orthorhombic Cu1 K2 Li1 Te2 in Ibam by GGA-PBE -> D_calc 3.85 g/cm^3, decomposition energy ΔEd (compound minus competing phases) 42 meV/atom, cohesive energy per atom 2.75 eV atom⁻¹
antiperovskite Mn3NiN in Pm-3m by GGA-PBEsol -> phonon contribution to the resistivity at T = 300 K along the best-conducting axis 143.59 μΩ·cm, absolute value of the average spin polarisation of the phonon-limited current 0.0 %, phonon-limited current spin polarization P, maximized over direction 0.0 %